Calculated properties

La2Pd3Ge5 (space group C2/c), neutral Ge antisite on the Pd site (GePd) (5-fold site), supercell size: 40 atoms, reference: pure elements
functional: DFT-PBEsol
energy of formation: 1.80 eV